DFT results

We ran LDA on a sheet of Ge2SeTe (-1.5% biaxial strain in its plane) and found that its calculated VBM–CBM gap is 0.38 eV.
When HfNiSi₂ [Cmcm, no. 63] is calculated with MACE-MPA-0 (machine-learned potential), the wavenumber of the lowest-lying optical phonon at the Brillouin zone centre (negative if imaginary) is 84.05 1/cm.
When Ru4Ni5 [I4/mmm] (on the lattice of Fe4Ni5) is calculated with PBEsol, the C33 is 607.2 GPa, the C44 is 245.4 GPa, the Poisson's ratio (Voigt–Reuss–Hill average) is 0.315, the aggregate compressional wave velocity VP is 7.356 km s⁻¹, the speed of sound (shear waves, polycrystal) is 3.824 km s⁻¹ and the elastic-constant Debye temperature TD is 576.5 K.
We ran r2SCAN on AsBiK₄Na₂ [P6̄m2, no. 187] and found that its effective mass of electrons is 0.11 m_e.
We ran r2SCAN+D3(BJ) on BiIn₅Se₉ [Cm, no. 8] and found that its calculated density is 6.282 g/cm³, its average nearest-neighbor distance is 2.689 angstrom, its lattice parameter a is 7.012 angstrom, its lattice constant b is 11.87 angstrom, its c is 9.753 angstrom and its conventional unit cell angle β is 103.5 degrees.
We ran PET-OMAD-S (machine-learned potential) on AlGaIn₂S₄ [C2, no. 5] (C2 order with 100% unlike pairs) and found that its mean atomic volume is 23.2 A^3/atom.
When Cu₂GeO₄ [C2/c, no. 15] is calculated with HSE06, the lattice parameter a is 5.567 angstrom, the c is 9.880 angstrom, the calculated density is 5.722 g/cm³, the average nearest-neighbor distance is 1.816 angstrom, the shortest Cu–X distance (X in the first shell) is 1.942 angstrom and the maximum distance from Cu to its first-shell neighbors is 1.942 angstrom.
When Al₇As₈In [P3̄m1, no. 164] (on the lattice of Al7InP8) is calculated with PBEsol, the reflectivity at 589 nm is 56.59 %, the index of refraction at 589 nm is 5.254, the extinction coefficient at 589 nm is 3.049, the index of refraction at 193 nm is 0.959 and the extinction coefficient at 193 nm is 3.057.
When CoNiSc₆ [Cmmm, no. 65] is calculated with PET-OMat-S (machine-learned potential), the mean atomic volume is 20.3 A^3/atom.
We ran PBEsol on AlBN2 [P-4m2] and found that its calculated minimum direct band gap is 2.970 eV.
When Hg₃Mg₂S₆Zn [P3m1, no. 156] (at 2 GPa) is calculated with r2SCAN0, the calculated VBM–CBM gap is 2.43 eV.
When CoCu₄Ta [F4̄3m, no. 216] is calculated with optB86b-vdW, the mean atomic volume is 12.3 A^3/atom.
When a nanosheet of SeSn₂Te is calculated with r2SCAN, the electron affinity (EA) is 3.28 eV.
We ran r2SCAN on Pt₃Sb₄Sr₂Zr [P4̄m2, no. 115] (-1.2% biaxial strain in the (001) plane) and found that its lattice parameter a is 4.559 angstrom, its c is 11.61 angstrom, its calculated density is 9.211 g/cm³, its average nearest-neighbor distance is 2.873 angstrom, its shortest Pt–X distance (X in the first shell) is 2.678 angstrom and its maximum distance from Pt to its first-shell neighbors is 2.831 angstrom.
We ran PBEsol on IKNiO₆ [P312, no. 149] and found that its C33 is 55.20 GPa, its C44 is 15.76 GPa, its Poisson's ratio (Voigt–Reuss–Hill average) is 0.279, its aggregate compressional wave velocity VP is 4.910 km s⁻¹, its speed of sound (shear waves, polycrystal) is 2.719 km s⁻¹ and its elastic-constant Debye temperature TD is 370.9 K.
When Co₂Ni₃Pd [P2/m, no. 10] is calculated with MACE-MPA-0 (machine-learned potential), the mean atomic volume is 11.8 A^3/atom.
When MnIn2SnO6 [R3] is calculated with r2SCAN, the mean atomic volume is 12.4 A^3/atom.
We ran PBEsol on Ba3CoTa2O9 [P-3m1] and found that its enthalpy of formation is -2.84 eV atom⁻¹.
When Co₄HfSi₄V₃ [Pm, no. 6] is calculated with WC, the density of states N(E) averaged over approximately EF ± 0.4 eV is 0.775 states/eV per atom.
We ran r2SCAN+D3(BJ) on C₁₂H₄N₂Te₂ [P1̄, no. 2] and found that its calculated VBM–CBM gap is 0.61 eV.
When B₃In₃PSb₅ [Pmm2, no. 25] is calculated with LDA, the density of states N(E) averaged over approximately EF ± 0.4 eV is 0.337 states/eV per atom.
We ran WC on CuPPt₅ [P4/mmm, no. 123] (-2.4% uniaxial strain along [100]) and found that its density of states N(E) averaged over approximately EF ± 0.2 eV is 0.761 states/eV per atom.
When AuCuPd₂Sn₂ [P3m1, no. 156] (+0.5% uniaxial strain along [1-100]) is calculated with r2SCAN+D3(BJ)+SOC, the mean atomic volume is 16.6 A^3/atom.
When AgH₆Sb [I4/mmm, no. 139] is calculated with SOGGA, the density of states N(E) averaged over approximately EF ± 0.4 eV is 0.127 states/eV per atom.
We ran PET-OMat-S (machine-learned potential) on AuBaCu₂ [R3̄m, no. 166] and found that its mean atomic volume is 23.7 A^3/atom.
When Ga₂Se₄Te [I4/m, no. 87] (+2% uniaxial strain along [001], other dimensions held) is calculated with CAM-B3LYP, the calculated VBM–CBM gap is 4.81 eV.
When S₅TeTl₄ [I4/m, no. 87] is calculated with SevenNet-l3i5 (machine-learned potential), the C44 is 10.03 GPa, the Poisson's ratio (Voigt–Reuss–Hill average) is 0.344, the aggregate compressional wave velocity VP is 2.661 km s⁻¹, the speed of sound (shear waves, polycrystal) is 1.299 km s⁻¹ and the elastic-constant Debye temperature TD is 145.9 K.
We ran SevenNet-0 (machine-learned potential) on CsDyO₂ [R3̄m, no. 166] and found that its enthalpy of formation is -2.66 eV atom⁻¹.
When Cd₄Ni₂Pt [R3̄m, no. 166] is calculated with SevenNet-l3i5 (machine-learned potential), the mean atomic volume is 19.5 A^3/atom.
When BaPdS3 [P63/mmc] is calculated with PBEsol, the enthalpy of formation is -1.00 eV atom⁻¹.
We ran HISS on Mn3Sn [P63/mmc] (+1.2% shear strain between [0001] and [1-100]) and found that its calculated VBM–CBM gap is 0.00 eV.
When Bi₇F₁₁O₅ [C2, no. 5] is calculated with PBEsol (remark: doubtful), the effective mass of electrons is 0.97 m_e.